Pd$_{3}$Ag$_{2}$Se$_{2}$ (space group C2/m) by DFT-r2SCAN → width of hyperbolic range 0.00 eV, mean interband ε2 from 800 to 2500 nm 32
Mg6AuSn2 (space group Immm) by DFT-r2SCAN → mean Bader basin volume (Mg) 8.2 Å³, mean Bader basin volume (Au) 54.8 Å³, mean Bader basin volume (Sn) 58.2 Å³
Y$_{4}$CuZn$_{2}$Al (space group R-3m) by DFT-r2SCAN → electrons per atom (filled shells, Al 3p) 2.6, band centre from the Fermi level (filled shells, Al 3p) -1.89 eV
Cs6AuH4 (space group Cmcm) by r2SCAN+rVV10 → states at the Fermi level 0.39 per eV per atom